HSE06 predicts that an interstitial hydrogen atom neighboring a fluorine substitutional on oxygen (H_i–F_O) in zircon-type hafnium silicate (charge -1, spin 1/2, about C1 symmetry, nucleus: O with 1 Si at 1.67 Å and 2 Hf at 2.09 to 2.14 Å, 4.73 Å from the atom with the most spin) (remark: this charge is never the stable one) has a smallest-magnitude principal value of the ¹⁷O hyperfine tensor of -7.59 MHz, an intermediate-magnitude principal value of the ¹⁷O hyperfine tensor of -7.69 MHz, a principal component of A(¹⁷O) with the largest absolute value of -10.4 MHz and a core correction A_1c to the ¹⁷O Fermi-contact hyperfine coupling of 0.50 MHz.

LAK on r²SCAN geometries gives an In atom (bonded to 6 O at 2.11 to 2.25 Å) in amorphous In-Ga-Zn oxide (In:Ga:Zn = 3:1:1) (defect-free, quenched sample 8) (remark: such values missed their lab check, which had only other elements; a learned potential made the glass) a C_Q (e²qQ/h) of ¹¹⁵In of -118 MHz.

HSE06//r²SCAN+rVV10 predicts that the reaction Cl(g) → Cl(surface) on Cl-covered diamond(100) at 7.9 Cl atoms/nm², starting from the clean (2×1) symmetric-dimer surface (lateral cell area of 1.01 nm²) (remark: r2SCAN+rVV10 missed its lab check on metals; r2SCAN+rVV10's magnetism here may be an artefact) has an avg. reaction energy, zero to current coverage of -3.24 eV.

PBEsol predicts that one Ru atom adsorbed on two Ag monolayers grown pseudomorphically on Pt(111) (remark: the added element's arrangement is assumed) has a closest Ag separation at the diffusion saddle point (lowest-barrier hop) of 2.59 Å, a height h at the TS of the most favorable hop, above the top atom of the clean surface of 1.98 Å, a Bader partial charge at the lowest-barrier hop's transition state of 0.14 e and a size of the adatom's Hirshfeld spin moment at the activated state of the easiest hop of 2.51 Bohr magnetons.

HSE06//r²SCAN+rVV10 predicts that 4H-SiC(000-1), with one H on each top C atom, after replacing 12.2 H per nm² by Cl (0.98 nm² cell) (remark: a rebuilt layer, which a real surface needn't reach; on the hexagonally stacked one of this polytype's two terraces; r2SCAN+rVV10 missed its lab check on level shifts) has a VBM of the upper half of the slab vs. vacuum of -6.07 eV and a vacuum-referenced CBM projected on the upper half of the slab of -3.81 eV.

r²SCAN ΔSCF predicts that a vacancy on the cadmium sublattice neighboring a fluorine substitutional on tellurium (V_Cd–F_Te) in zinc-blende cadmium telluride (charge -1, atom: Cd with 1 F at 2.21 Å and 3 Te at 2.82 to 2.88 Å, 2.2 Å from the defect) (remark: such values missed their lab check, which had only other elements) has a change in cadmium 3d binding energy from its perfect-crystal value of -0.16 eV, a Cd 3d initial-state CLS vs. defect-free bulk of -0.40 eV and a core-hole screening component of the cadmium 3d XPS chemical shift vs. the defect-free crystal of 0.24 eV.

rev-vdW-DF2 gives an ordered monolayer of the silanetriol C6H3F5O3Si (O-H* + R-Si(OH)3 → O-Si(OH)2R* + H2O, R = pentafluorophenyl) on hydroxylated α-Al2O3(0001) slab with 15.3 bridging OH per nm² of surface (grafting density 2.56 molecules/nm², 1 per simulation cell) (remark: not checked against measurements; the silanes aren't cross-linked) an energy of reaction per attached molecule starting from the unfunctionalised substrate and the gas (negative if downhill) of -0.58 eV and a ΔE_rxn per unit area (vs uncoated surface + gas, negative if exothermic) of -1.5 eV/nm².

optB86b-vdW on r²SCAN geometries predicts that Ir migration by the interstitial mechanism in Nb in Im-3m (remark: not checked against measurements) has a highest saddle-point energy along the Ir diffusion path relative to bulk Ir of 2.21 eV.

optB88-vdW//rev-vdW-DF2 gives CuI adsorbed on Al/Cu-terminated θ-CuAl2(101) (remark: the same calculation in rev-vdW-DF2 missed its lab check on binding energies) a harmonic Gibbs free energy of adsorption at 10 Pa and 200 °C of -2.03 eV, a harmonic Gibbs free energy of adsorption at 10 Pa and 300 °C of -1.79 eV and a harmonic Gibbs free energy of adsorption at 10 Pa and 400 °C of -1.55 eV.

r²SCAN+rVV10 gives a surface Ir atom (bonded to 9 Ir, and to 2 C of the adsorbate; 0.2 Å above the adsorbate-free surface's top heavy atom) beside intact adsorbed (1,3-cyclohexadiene)(methylcyclopentadienyl)iridium on uncovered (111) face of iridium (surface coverage 0.98 nm⁻²) (remark: partly dissociated, with a bond stretched by over 18%) a lower end of the Ir–Ir bond-length range of 2.69 Å, a maximum bond distance r_max(Ir–Ir) of 2.86 Å, a shortest Ir–C bond length to the adsorbate of 2.20 Å and a max. Ir-C bond length (substrate-adsorbate) of 2.21 Å.

LAK on r²SCAN geometries gives an O atom (bonded to 3 In; to 4 In without the defect; 2.71 Å from the defect) at an O vacancy (charge +2; the missing O was bonded to 4 In; nearest metals In at 2.3 Å, In at 2.5 Å, In at 2.7 Å, In at 2.8 Å and Zn at 3.1 Å) in amorphous indium-zinc oxide (1:1 In:Zn) (remark: such values missed their lab check; a learned potential made the glass; includes a lasting rearrangement of the glass) a ¹⁷O QCC (C_Q) of 4.65 MHz.

r2SCAN predicts that a magnesium substitutional on silicon neighboring an aluminum substitutional on silicon (Mg_Si–Al_Si) in β-silicon nitride in P63/m, no. 176 (lowest-energy configuration for each charge state) (remark: not checked against measurements) has a defect relaxation volume in charge state -1 at E_F = E_VBM of 11.4 Å3, a charge-state -1 relaxation volume, Fermi level pinned to the conduction band edge of 9.1 Å3, a ∂E^f/∂ε_biax, (001) plane, tensile ε > 0, q = -1, E_F = VBM of -388 meV/%, a minimum ∂E_form/∂ε over orientations, uniaxial tension along [100] with lateral relaxation, charge state -1, Fermi level at E_v of -167 meV/% and a formation energy change per unit tensile strain under [100] uniaxial stress, highest value over orientations, q = -1, E_F at the valence band maximum of -74 meV/%.

r2SCAN gives O_i near the o-Hf0.5Zr0.5O2(100)/a-SiO2 interface (1.2 Å into the amorphous SiO2 from interface 1, bonded to 1 O + 1 Si at charge +2, bonded to 1 Hf + 1 Si at charge -2, Fermi level at the VBM of orthorhombic Hf0.5Zr0.5O2, against O2 molecules) (remark: one site in one model; includes a wider rearrangement of the stack; the defect moves or rebonds away from this site; its depth differs with its charge; not checked against measurements) a defect formation energy in charge state +1 of -0.09 eV.

r²SCAN on HSE06 geometries gives a sulfur substitutional on nitrogen neighboring a lithium substitutional on aluminum (S_N–Li_Al) in wurtzite aluminum nitride in P63mc, no. 186 (charge +2, spin 3/2, about C3v symmetry, nucleus: S with 3 Al at 2.27 Å and 1 Li at 2.30 Å, part of the defect, 2.98 Å from the atom with the most spin) (remark: the ground state is unsure) a quadrupole coupling constant (QCC) eQV_zz/h for sulfur-33 of -3.63 MHz and an atomic spin population (Voronoi partitioning) of 0.182 electrons.

harmonic transition-state theory on RPBE//rev-vdW-DF2 predicts that RuOF4* + Si* → RuOF3* + SiF* on Ru(0001) (11.8 Si/nm² precoverage) (simulation cell of 1.02 nm² in the surface plane) (remark: the surface itself rearranges; an adsorbed state may be short-lived; it may split as it lands; the layer has a lower arrangement that the search missed; the barrier may be too high, as the path starts above the reactants' lowest state; the layer rearranges into a higher form than its reference, and a lower one may exist; only an estimate, as no saddle converged; may be too fast, as any rise to the separated fragments isn't counted) has a 200 °C forward rate constant per site at unit coverages, log10(k/s⁻¹) of -6.7, a 300 °C forward rate constant per site at unit coverages, log10(k/s⁻¹) of -3.2 and a 400 °C forward rate constant per site at unit coverages, log10(k/s⁻¹) of -0.8.

r²SCAN with HSE06 band edges gives an interstitial potassium atom (K_i) in cubic ordered Mg0.25Zn0.75Se in P-43m, no. 215 (ordered phase of the alloy, optimal growth conditions for incorporation, K chemical potential -1.4 eV relative to its elemental reference) (remark: a lower state may be missing; not checked against measurements) a formation energy in the +1 charge state with the Fermi level at the valence band maximum of 1.04 eV and a formation energy for E_F in the middle of the band gap of 2.36 eV.

HSE06 gives As substituting for Ga near the interface of Al2O3 with the cation-terminated In0.5Ga0.5As(001) surface (interface 1, upper (001) surface of In0.5Ga0.5As, cation-terminated, adjoining Al2O3: site 0.6 Å within In0.5Ga0.5As, bonded to 2 As + 2 O) (remark: one site in one model) a net spin magnetic moment in charge state -2 of 0.00 Bohr magnetons, a nearest-neighbour distance of the As atom (As–O), q = -2 of 1.892 Å and a q_IAO(As), charge state -2 of 0.26 e.

transition-state theory on PBEsol with r²SCAN+rVV10's prefactor predicts that a single Nb adatom at a close-packed step of Mo(110) (remark: the same calculation in r2SCAN+rVV10 missed its lab check on barriers) has a hopping rate per path along the step edge, at its foot, at 25 °C of 660 s⁻¹, a hopping rate per path along the step edge, at its foot, at 100 °C of 57000 s⁻¹, a hopping rate per path along the step edge, at its foot, at 250 °C of 9.1e+06 s⁻¹ and a hopping rate per path along the step edge, at its foot, at 400 °C of 1.5e+08 s⁻¹.

r2SCAN predicts that an interstitial fluorine atom neighboring an indium substitutional on gallium (F_i–In_Ga) in α-gallium nitride (lowest-energy configuration for each charge state) (remark: not checked against measurements) has a defect relaxation volume in charge state -1 at E_F = E_VBM of 15.1 Å3, a charge-state -1 relaxation volume, Fermi level pinned to the conduction band edge of 9.4 Å3, a ∂E^f/∂ε_biax, (001) plane, tensile ε > 0, q = -1, E_F = VBM of -268 meV/%, a minimum ∂E_form/∂ε over orientations, uniaxial tension along [100] with lateral relaxation, charge state -1, Fermi level at E_v of -98 meV/% and a formation energy change per unit tensile strain under [100] uniaxial stress, highest value over orientations, q = -1, E_F at the valence band maximum of -87 meV/%.

HSE06 on r²SCAN geometries gives an In atom (bonded to 4 O; 3.95 Å from the defect) at an O vacancy holding two H (charge 0; as two H on metals; the missing O was bonded to 3 In; nearest metals In at 1.9 Å, In at 2.1 Å, In at 2.3 Å, In at 3.1 Å and Ga at 3.4 Å) in amorphous In-Ga-Zn oxide (In:Ga:Zn = 2:1:1) (remark: such values missed their lab check, which had only other elements; a learned potential made the glass) a C_Q (e²qQ/h) of ¹¹⁵In of 138 MHz.

r2SCAN gives a lanthanum substitutional on hafnium neighboring a fluorine substitutional on oxygen (La_Hf–F_O) in ferroelectric orthorhombic hafnia (lowest-energy configuration for each charge state) (remark: not checked against measurements) a defect relaxation volume in charge state -2 at E_F = E_VBM of 16.7 Å3, a charge-state -2 relaxation volume, Fermi level pinned to the conduction band edge of 13.1 Å3, a ∂E^f/∂ε_biax, (001) plane, tensile ε > 0, q = -2, E_F = VBM of -204 meV/% and a dE_f/dε (uniaxial stress ∥ [100], tensile ε > 0, q = -2, E_F = E_VBM) of -48 meV/%.

rev-vdW-DF2 predicts that atomic I adsorbed on Si-terminated tetragonal MoSi2(112) precovered with 5.6 I per nm² (1.24 nm² cell) (remark: the surface itself rearranges; the layer rearranges into a higher form than its reference, and a lower one may exist) has a shortest adsorbate-to-substrate I–Si bond distance of 2.51 Å and a shortest adsorbate-to-substrate I–Mo bond distance of 2.88 Å.

RPBE//rev-vdW-DF2 predicts that the reaction Al(CH3CH(CH2)CH3)2(CH3O)* → Al(CH3CH(CH2)CH3)(CH3O)* + CH3CH(CH2)CH3* on Al-terminated D023-ZrAl3(110) (remark: no saddle, as the path falls straight to the products; the top lies below the separated reactants or products) has an energy of the highest point on the proposed path relative to the adsorbed reactant of -0.01 eV and a barrier along the proposed path, relative to the gas-phase reactant of -0.65 eV.

harmonic transition-state theory on optB88-vdW//rev-vdW-DF2 gives RhCl2* dissociation to RhCl* and Cl* on the Al/Rh-terminated RhAl(110) surface at a preadsorbed I coverage of 4.9 nm⁻² (simulation cell of 1.01 nm² in the surface plane) (remark: the same calculation in rev-vdW-DF2 missed its lab check on clean surfaces' barriers; the saddle has no imaginary mode on a rigid slab) a 200 °C forward rate constant, log10(k/s⁻¹) of 10.2, a 300 °C forward rate constant, log10(k/s⁻¹) of 10.6, a 400 °C forward rate constant, log10(k/s⁻¹) of 11.0 and a log₁₀(k_−1/s⁻¹), reverse step, per site with θ = 1 for each reacting adsorbate, T = 300 °C of 6.0.

TASK on r²SCAN geometries predicts that Ge_B-doped cubic BN (F-43m) at 1.56% B-site occupancy (1.3×10^21 cm^-3) (periodic neutral impurities, r2SCAN lattice of the undoped host, spin-orbit coupling neglected) (remark: the same calculation in HSE06 missed its lab check) has a theoretical bandgap shift of the undoped host with the same number of added electrons and a uniform compensating background of -0.031 eV, an optical mass of the pristine host at the same free-electron density with compensating jellium of 0.396 m0 and an intraband plasma frequency of the pure host at equal electron doping with a homogeneous neutralizing background of 2.15 eV.

LAK on r²SCAN geometries predicts that an O atom (bonded to 3 Ga at 1.86 to 1.89 Å) in amorphous Ga2O3 (defect-free, quenched sample 7) (remark: such values missed their lab check; a learned potential made the glass) has a ¹⁷O QCC (C_Q) of 5.00 MHz.

r²SCAN+rVV10 predicts that the reaction ZnEt2 → ZnEt* + Et* (dissociative adsorption) on bare InP(110) (1.47 nm² cell) (remark: not checked against measurements) has a precursor-state adsorption energy before reaction (negative = bound) of -1.19 eV, a reaction energy with the separated reactants as the zero of energy, to the product of -1.45 eV and an energy of reaction from isolated reactants to product, at the best site identified of -1.55 eV.

HSE06 predicts that Ti on Al's site in rhombohedral LaAlO3 in R-3c (remark: this method missed its lab check on levels) has a zero-phonon line for hole capture in charge state 0 of 4.06 eV, a Franck–Condon relaxation energy on hole trapping by the 0 charge state of 1.00 eV, an average phonon energy ⟨ħω⟩ for hole trapping at a defect of charge 0 of 85 meV, a lower bound on the HR factor for hole capture at charge 0 of 11.8, a ΔE_b (classical, nonradiative hole capture, q = 0) of 2.32 eV and a peak emission energy E_em for hole capture at charge 0 (if radiative) of 3.05 eV.

r2SCAN gives cubic iron monoaluminide in Pm-3m, no. 221 (tensile axis ∥ [110], all other σ_ij = 0) (remark: a lower, probably false magnetic state was set aside) an E (small strain) of 313 GPa.

r2SCAN gives an O atom (bonded to 1 Ga and 2 Zn; 2.86 Å from the defect) at an O vacancy holding two H (charge 0; as two H on metals; the missing O was bonded to 1 In, 1 Ga and 2 Zn; nearest metals Ga at 1.8 Å, Zn at 2.1 Å, In at 2.4 Å, Zn at 2.6 Å and Ga at 3.3 Å) in amorphous indium gallium zinc oxide with an atomic ratio of In:Ga:Zn = 1:1:4 (remark: such values missed their lab check; a learned potential made the glass) a ¹⁷O QCC (C_Q) of 5.69 MHz and an electric-field-gradient (EFG) asymmetry η of 0.81.

r2SCAN predicts that a nitrogen substitutional on oxygen neighboring a molybdenum substitutional on indium (N_O–Mo_In) in cubic indium(III) oxide (charge +2, on the In site with 6 O at 2.13 to 2.23 Å, atom: O with 1 Mo at 1.90 Å and 3 In at 2.30 to 2.42 Å, 1.9 Å from the defect) has a ground-state q_Bader(O) of -1.17 e and a defect-induced change in the Bader charge on oxygen of 0.12 e.

ωB97M-V/SMD//B3LYP-D4 with 12 explicit outer waters gives the aqueous equilibrium [TaO(C2H4NO2)(OH)3]⁻ + H2O ⇌ [TaO(C2H4NO2)(OH)4]²⁻ + H⁺ (ligand, in any protonation state: glycinate) (remark: this method missed its lab check; the method's mean absolute error on like measurements is 1.6 log units) an acid dissociation constant (pKa) at 25 °C of 11.3 and a Δ_rG⦵(25 °C) of 64.3 kJ mol⁻¹.